Calculated properties

sphalerite-type cadmium selenide, under uniaxial strain of -2.4% in the [111] direction | WC | strain energy 3.444 meV per atom | stress along the uniaxial loading direction (positive for tension) -1.331 GPa
Pb₆S₅ (lead sulfide) (C2/m), +1% (001) biaxial strain | HISS | strain energy 0.896 meV per atom | mean in-plane stress (negative in compression) 0.524 GPa
Cd₂Hg₂ZnSe₅ (cadmium mercury zinc selenide) (R3m), -1.2% (101̄0) biaxial strain | PET-OMat-S (machine-learned potential) | strain energy 1.749 meV per atom | mean in-plane stress (negative in compression) -0.824 GPa
Ba₂PbF₆ (barium lead fluoride) (Immm), +1.6% (010) biaxial strain | r²SCAN+SOC | strain energy 2.999 meV per atom | mean in-plane stress (negative in compression) 1.579 GPa
PbTi₂SnO₆ (lead titanium tin oxide) (Amm2), +3.6% biaxial strain parallel to (001), zero out-of-plane strain | mBEEF | strain energy 24.95 meV per atom | mean in-plane stress (negative in compression) 7.878 GPa
HfPt₃S₈ (hafnium platinum sulfide) (P3̄m1), +3% (0001) biaxial strain | rVV10 | strain energy 20.46 meV per atom | mean in-plane stress (negative in compression) 5.348 GPa
Zr-Cu-Sn compound ZrCuSn (P6₃mc), +0.5% (0001) biaxial strain | PET-OMAD-S (machine-learned potential) | strain energy 0.650 meV per atom | mean in-plane stress (negative in compression) 1.134 GPa
Mn-Co-Zn compound MnCoZn₄ (P4/mmm), under uniaxial strain of -1% in the [100] direction | PET-OMat-S (machine-learned potential) | strain energy 0.305 meV per atom | stress along the uniaxial loading direction (positive for tension) -0.766 GPa
Na₂HgO₂ (sodium mercury oxide) (I4/mmm), -1.5% [100] uniaxial strain, lateral dimensions fixed | PET-OMAD-S+D3(BJ) (machine-learned potential) | strain energy 0.839 meV per atom | stress along the uniaxial loading direction (positive for tension) -1.246 GPa
Bi2STeCl2 (P3m1), +2% uniaxial strain along [0001], other dimensions held | r²SCAN+D3(BJ)-ATM | strain energy 0.745 meV per atom | stress along the uniaxial loading direction (positive for tension) 0.371 GPa
AgInGa₄S₄Se₄ (P4̄2m), under +0.75% shear between [110] and [001] | r²SCAN+D4 | strain energy 0.078 meV per atom | shear stress 0.141 GPa
AgAlSiS4 (I-4), +1% biaxial strain in the (001) plane | r²SCAN+D4 | strain energy 0.494 meV per atom | mean in-plane stress (negative in compression) 0.364 GPa